First-principles data

solid In(C8H18PS2)3 (C8H18PS2 has SMILES CC(C)CP(=S)([S-])CC(C)C), molecular crystal, space group R-3, 2 formula units per primitive cell
functional: r2SCAN-D4//rev-vdW-DF2
remark: the same calculation in rev-vdW-DF2 missed its lab check on differences between like compounds; melting and decomposition are ignored; this method overstates metal-organics' vapor pressures, on average over tenfold
log10 of the vapor pressure in Pa at 25 °C: -10.9
log10 of the vapor pressure in Pa at 275 °C: 3.1
log10 of the vapor pressure in Pa at 325 °C: 4.4
log10 of the vapor pressure in Pa at 375 °C: 5.6
sublimation temperature at 1 Torr vapor pressure: 519 K

solid Fe(C7H8BO2)(C5H5) (C7H8BO2 has SMILES c1cc[c-](B2OCCO2)c1), molecular crystal, space group P212121, 4 formula units per primitive cell
functional: PBE0-D4//rev-vdW-DF2
remark: the same calculation in rev-vdW-DF2 missed its lab check on differences between like compounds; melting and decomposition are ignored; this method overstates metal-organics' vapor pressures, on average over tenfold
log10 of the vapor pressure in Pa at 25 °C: 0.0
log10 of the vapor pressure in Pa at 75 °C: 2.4
log10 of the vapor pressure in Pa at 125 °C: 4.1
log10 of the vapor pressure in Pa at 175 °C: 5.5
sublimation temperature at 1 Torr vapor pressure: 343 K

solid Ga2(C3H7S)6 (C3H7S has SMILES CC(C)[S-]), molecular crystal, space group P-1, 1 formula unit per primitive cell, hypothetical packing copied from the Al analogue, an ordered model of a disordered crystal
functional: r2SCAN+rVV10//rev-vdW-DF2
remark: the same calculation in rev-vdW-DF2 missed its lab check on differences between like compounds; melting and decomposition are ignored
log10 of the vapor pressure in Pa at 25 °C: -6.6
log10 of the vapor pressure in Pa at 125 °C: -0.2
log10 of the vapor pressure in Pa at 175 °C: 1.9
log10 of the vapor pressure in Pa at 225 °C: 3.6
sublimation temperature at 1 Torr vapor pressure: 454 K

solid Al2(C4H11OSi)2(CH2SiMe3)4 (C4H11OSi has SMILES C[Si](C)(C)C[O-], CH2SiMe3 has SMILES C[Si](C)(C)[CH2-]), molecular solid, P-1, 2 f.u. per primitive cell, assumed isostructural with the gallium analogue
functional: r2SCAN-D4//rev-vdW-DF2
remark: the same calculation in rev-vdW-DF2 missed its lab check on differences between like compounds; melting and decomposition are ignored; this method overstates metal-organics' vapor pressures, on average over tenfold
log10 of the vapor pressure in Pa at 25 °C: -4.1
log10 of the vapor pressure in Pa at 150 °C: 3.2
log10 of the vapor pressure in Pa at 200 °C: 4.9
log10 of the vapor pressure in Pa at 250 °C: 6.4
sublimation temperature at 1 Torr vapor pressure: 399 K

solid Cr(C6H6FN)(CO)3 (C6H6FN has SMILES Nc1ccc(F)cc1), molecular solid, orthorhombic Pnma, 4 formula units per unit cell
functional: r2SCAN-D4//rev-vdW-DF2
remark: the same calculation in rev-vdW-DF2 missed its lab check on differences between like compounds; melting and decomposition are ignored; this method overstates metal-organics' vapor pressures, on average over tenfold; a very soft mode may overstate the entropy and pressure
log10 of the vapor pressure in Pa at 25 °C: -4.3
log10 of the vapor pressure in Pa at 100 °C: -0.1
log10 of the vapor pressure in Pa at 150 °C: 1.9
log10 of the vapor pressure in Pa at 200 °C: 3.4
sublimation temperature at 1 Torr vapor pressure: 430 K

solid Pd(C11H5F6N2)(acac) (C11H5F6N2 has SMILES FC(F)(F)c1cc(C(F)(F)F)c(-c2ccccn2)[n-]1), molecular crystal, SG P-1, 2 f.u./primitive cell
functional: rev-vdW-DF2
remark: this method missed its lab check on differences between like compounds; melting and decomposition are ignored; this method overstates metal-organics' vapor pressures, on average over tenfold; this functional's sublimation energies depend on the pseudopotentials
log10 of the vapor pressure in Pa at 25 °C: -7.6
log10 of the vapor pressure in Pa at 150 °C: -0.1
log10 of the vapor pressure in Pa at 200 °C: 1.8
log10 of the vapor pressure in Pa at 250 °C: 3.2
sublimation temperature at 1 Torr vapor pressure: 485 K

solid Ga2(C7H10F6NO2)2(Me)4 (C7H10F6NO2 has SMILES COCCNCC([O-])(C(F)(F)F)C(F)(F)F), molecular solid, P21/c, 2 f.u. per primitive cell, assumed isostructural with the indium analogue
functional: r2SCAN-D4//rev-vdW-DF2
remark: the same calculation in rev-vdW-DF2 missed its lab check on differences between like compounds; melting and decomposition are ignored; this method overstates metal-organics' vapor pressures, on average over tenfold; the molecule's bonds changed as the crystal relaxed, so its structure may be wrong; the molecule's bonding changes as it leaves the crystal
log10 of the vapor pressure in Pa at 25 °C: 0.0
log10 of the vapor pressure in Pa at 75 °C: 2.5
log10 of the vapor pressure in Pa at 125 °C: 4.3
sublimation temperature at 1 Torr vapor pressure: 340 K

solid Sc(C5HMe4)3 (C5HMe4 has SMILES Cc1c(C)c(C)[cH-]c1C), molecular solid, R-3, 2 f.u. per primitive cell, assumed isostructural with the lutetium analogue
functional: r2SCAN+rVV10//rev-vdW-DF2
remark: the same calculation in rev-vdW-DF2 missed its lab check on differences between like compounds; melting and decomposition are ignored
log10 of the vapor pressure in Pa at 25 °C: -9.4
log10 of the vapor pressure in Pa at 175 °C: -0.4
log10 of the vapor pressure in Pa at 225 °C: 1.3
log10 of the vapor pressure in Pa at 275 °C: 2.8
sublimation temperature at 1 Torr vapor pressure: 525 K

solid C7H20BNSi (SMILES [BH3-][N+]1([Si](C)(C)C)CCCC1), molecular crystal, space group P21/c, 4 formula units per primitive cell
functional: r2SCAN-D4//rev-vdW-DF2
remark: the same calculation in rev-vdW-DF2 missed its lab check on differences between like compounds; melting and decomposition are ignored
log10 of the vapor pressure in Pa at 25 °C: 1.0
log10 of the vapor pressure in Pa at 50 °C: 2.2
log10 of the vapor pressure in Pa at 100 °C: 4.0
log10 of the vapor pressure in Pa at 150 °C: 5.4
sublimation temperature at 1 Torr vapor pressure: 322 K

solid Mg4(OiPr)4(Me)4, molecular crystal, SG P2/c, 2 f.u./primitive cell
functional: PBE0-D4//rev-vdW-DF2
remark: the same calculation in rev-vdW-DF2 missed its lab check on differences between like compounds; melting and decomposition are ignored; this method overstates metal-organics' vapor pressures, on average over tenfold
log10 of the vapor pressure in Pa at 25 °C: -2.3
log10 of the vapor pressure in Pa at 125 °C: 2.8
log10 of the vapor pressure in Pa at 175 °C: 4.5
log10 of the vapor pressure in Pa at 225 °C: 5.9
sublimation temperature at 1 Torr vapor pressure: 380 K